N on Si's site near the interface of SiO2 on Si(001) (model 2) (0.8 Å into the amorphous SiO2 from interface 1) was studied in r²SCAN (remark: one site in one model; shallow levels aren't counted; includes a wider rearrangement of the stack; its rebonding leaves an atom further out short of a bond; its depth differs with its charge), where its stable charge with the Fermi level at the VBM of Si equals 1 e and its stable charge with the Fermi level at the CBM of Si equals -1 e. interstitial Si near the interface of HfO2/SiO2 on Si(001) (2.6 Å into the amorphous SiO2 from interface 1, the upper (001) face of Si against SiO2, bonded to 2 O at charge +2, bonded to 1 O + 2 Si at charge -2) was studied in TASK (remark: one site in one model; shallow levels aren't counted; includes a wider rearrangement of the stack; the defect moves or rebonds away from this site), where its stable charge with the Fermi level at the VBM of Si equals 0.00 e and its stable charge with the Fermi level at the CBM of Si equals -2 e. a Si vacancy near the interface of Hf0.5Zr0.5O2/SiO2 on Si(001) (7.2 Å into the Si from interface 1, the upper (001) face of Si against SiO2, at a site bonded to 4 Si) was studied in HISS (remark: one site in one model; shallow levels aren't counted; a nearby site is lower; a lower state of another sort isn't counted; the defect moves or rebonds away from this site), where its stable charge with the Fermi level at the VBM of Si equals 1 e and its stable charge with the Fermi level at the CBM of Si equals -2 e. Within TASK, phosphorus substituting for silicon with added hydrogen close to the interface between Si$_4$O$_5$N$_2$ and Si(001) (7.7 Å into the Si from interface 1) (remark: one site in one model; shallow levels aren't counted; its depth differs with its charge) is found to have a stable charge with the Fermi level at the VBM of Si of 2 e and a stable charge with the Fermi level at the CBM of Si of 0.00 e. Within TASK, H interstitial near the Si(001) interface with Si$_3$N$_4$ (1.5 Å into the amorphous Si3N4 from interface 2, bonded to 1 N at charge +1, bonded to 1 Si at charge -1) (remark: one site in one model; shallow levels aren't counted; its depth differs with its charge) is found to have a stable charge with the Fermi level at the VBM of Si of 1 e and a stable charge with the Fermi level at the CBM of Si of -1 e. Within TASK, an O vacancy near the interface in ZrO$_2$/SiO$_2$/Si(001) (1.7 Å into the amorphous SiO2 from interface 3, the second interface of SiO2 with ZrO2, at a site bonded to 2 Si) (remark: one site in one model; shallow levels aren't counted; includes a wider rearrangement of the stack) is found to have a stable charge with the Fermi level at the VBM of Si of 2 e and a stable charge with the Fermi level at the CBM of Si of 0.00 e.